Within HSE06, PbSb2O6-type strontium metaantimonate is found to have a calculated minimum direct band gap of 5.06 eV.
Within HSE06, orthorhombic Y<sub>3</sub>SbO<sub>7</sub> (Cmcm, #63) is found to have a calculated minimum direct band gap of 5.13 eV.
Li2ErCuBr6 (C2) was studied in PBEsol (remark: 4f levels left out), where its calculated minimum direct band gap equals 2.89 eV and its calculated energy gap including spin-orbit interaction equals 2.68 eV.
YInSe2 (R-3m) was studied in r2SCAN+rVV10, where its calculated minimum direct band gap equals 1.85 eV.
Within HSE06, rhombohedral Sc<sub>6</sub>MoO<sub>12</sub> (R-3, #148) is found to have a calculated minimum direct band gap of 4.06 eV, a density ρ of 4.33 g cm⁻³ and a decomposition energy ΔE<sub>d</sub> (compound minus competing phases) of 38 meV atom⁻¹.
BaPdS2 (Cmcm) was studied in HSE06, where its calculated minimum direct band gap equals 1.19 eV.
orthorhombic HfSnO<sub>4</sub> (Cmmm, #65) was studied in r2SCANh, where its calculated minimum direct band gap equals 4.01 eV, its density ρ equals 8.15 g cm⁻³ and its decomposition energy ΔE<sub>d</sub> (compound minus competing phases) equals 27 meV atom⁻¹.
Within HSE06, Ag2CuAsS4 (I-4) is found to have a calculated minimum direct band gap of 1.35 eV.